{"compound": "chalcopyrite MgSiP2", "space_group": "I-42d", "method": "PW91", "elastic constant C33 [GPa]": 76.94, "elastic constant C44 [GPa]": 48.82, "Poisson's ratio (Hill average)": 0.295, "longitudinal speed of sound in a polycrystal [km/s]": 7.194, "transverse speed of sound in a polycrystal [km/s]": 3.879, "elastic Debye temperature [K]": 463.1}
{"compound": "Ni4GeSi3", "space_group": "R3", "method": "TPSS", "density of states within about 0.2 eV of the Fermi level [states/eV per atom]": 0.346}
{"compound": "cubic strontium manganese cobalt oxide (Sr2MnCoO6)", "space_group": "Fm-3m", "method": "DFT (PBE)", "density of states within about 0.2 eV of the Fermi level [states/eV per atom]": 0.753, "spin polarisation near the Fermi level [%]": -15.34, "largest spin moment on one atom [μB]": 2.758}
{"compound": "trigonal tungsten aluminum nitride (WAlN2)", "space_group": "P3m1", "method": "PW91", "density of states within about 0.2 eV of the Fermi level [states/eV per atom]": 0.686, "mean Fermi velocity [10⁵ m/s]": 2.362}